Computed values

compound & space group & case & method & remark & result \\
\hline
Hf$_{2}$ZrAl (0001) & P6$_{3}$/mmc, #194 & slab: large & RPBE & - & H adsorption energy (RPBE) -1.054 eV \\
Fe2P-type Pt2Ge & P-62m & (11-21) surface, slab: large & RPBE & - & H adsorption energy (RPBE) -0.41 eV \\
Hf$_{5}$Ge$_{2}$Sb$_{2}$ (100) & Cmce, #64 & - & RPBE & - & H adsorption energy (RPBE) -0.696 eV \\
AlB2-type MgB2 & P6/mmm & - & RPBE & −1.16 eV and −0.45 eV on other faces & H adsorption energy (RPBE) -0.85 eV \\
Ti2AlN & P63/mmc & (0001) surface & RPBE & - & H adsorption energy (RPBE) -1.26 eV \\
Ti$_{4}$BN$_{2}$ (31$\bar{1}$) & C2/m, #12 & slab: large & RPBE & - & H adsorption energy (RPBE) -0.895 eV \\
LuPdGa (210) & Pnma, #62 & - & RPBE & - & H adsorption energy (RPBE) -0.43 eV \\
Co2HoGe2(001) & I4/mmm, #139 & - & RPBE & - & H adsorption energy (RPBE) -0.13 eV \\
Fe$_{5}$Ir$_{3}$ (001) & Cmmm, #65 & - & RPBE & - & H adsorption energy (RPBE) -0.63 eV; ΔE_CO* (RPBE) -2.127 eV; H adsorption energy minus CO adsorption energy (RPBE) 1.49 eV \\
Ru$_{4}$Rh$_{3}$ (0001) & P$\bar{3}$m1, #164 & slab: large & RPBE & - & H adsorption energy (RPBE) -0.408 eV \\
Sm$_{3}$Cu$_{4}$Sn$_{4}$ (011) & Immm, #71 & slab: large & RPBE & - & H adsorption energy (RPBE) -0.05 eV; O adsorption energy (RPBE) -0.67 eV; RPBE adsorption energy of H relative to that of O 0.62 eV \\
Mn$_{6}$FeSnN$_{2}$ (001) & P4/mmm, #123 & - & RPBE & - & H adsorption energy (RPBE) -0.21 eV \\
Zn$_{2}$GeS$_{4}$ (101) & I$\bar{4}$2m, #121 & - & RPBE & - & H adsorption energy (RPBE) 0.79 eV \\
La$_{3}$Pt$_{4}$Al$_{4}$ (011) & Immm, #71 & - & RPBE & - & H adsorption energy (RPBE) -0.22 eV \\
Pd2SmSi(101) & Pnma, #62 & - & RPBE & - & H adsorption energy (RPBE) -0.44 eV \\
NdMn$_{4}$Si$_{2}$ (010) & Cmmm, #65 & - & RPBE & relaxed again to a b axis 7% shorter than its try's & H adsorption energy (RPBE) -0.31 eV; N adsorption energy (RPBE) -0.80 eV; RPBE adsorption energy of H relative to that of N 0.486 eV \\